Simulation summary

Q: What does PBEsol+SOC give for intermetallic FeCo₂Ni₅ (P2/m)?
A: The DOS near EF (about ±0.4 eV) is 1.186 states/eV per atom, the max. atomic spin moment ms is 2.639 μB and the largest orbital moment magnitude on any atom is 0.077 μB.

Q: What does DFT-LDA give for Zn2CdGe3As6 (C2)?
A: The DOS near EF (about ±0.4 eV) is 0.151 states/eV per atom.

Q: What does GGA-PBEsol give for niobium vanadium chloride (NbVCl₆) (I4/mmm) (remark: not the ground state)?
A: The DOS near EF (about ±0.4 eV) is 0.609 states/eV per atom and the max. Γ phonon freq. (computed cell) is 371.4 cm-1.

Task: estimate the AM05 result for zirconium ruthenium phosphide (ZrRu₆P₄) (P-6m2).
Answer: DOS near EF (about ±0.4 eV) 0.376 states/eV per atom

Task: estimate the r²SCAN result for vanadium titanium oxide (V₂TiO₅) (Cmcm) (on the lattice of Al2TiO5).
Answer: DOS near EF (about ±0.4 eV) 0.372 states/eV per atom, spin polarization around the Fermi energy 93.65 % and max. atomic spin moment ms 1.463 μB

Q: What does optPBE-vdW give for indium bismuth nitride (In₄BiN₃) (P-43m)?
A: The DOS near EF (about ±0.4 eV) is 0.477 states/eV per atom and the mixing energy relative to InN and InBi in the F-43m structure is 368.2 meV atom⁻¹.

Task: estimate the GGA-PBEsol result for CGe₉Si₂ (P3m1).
Answer: DOS near EF (about ±0.4 eV) 0.113 states/eV per atom, G_Hill 50.57 GPa, Hill-averaged Young's modulus 125.0 GPa, second-order elastic constant C11 146.2 GPa, second-order elastic constant C12 50.44 GPa and second-order elastic constant C13 31.56 GPa

Q: What does vdW-DF3-opt2 give for Al3N2As (P3m1)?
A: The DOS near EF (about ±0.4 eV) is 0.142 states/eV per atom.